First-principles data

threefold-coordinated Ga with a dangling bond, bonded to two As and one O, near the interface of Al2O3 on the Ga-terminated GaAs(001) surface, in the GaAs layer, 0.5 Å from its lower cation-terminated (001) boundary with Al2O3 (interface 2); HISS (remark: one site in one model; the same calculation in HSE06 failed its lab check on Si and SiC); ε(+1/0) − E_VBM, GaAs 1.04 eV; ε(0/-1) − E_VBM, GaAs 1.34 eV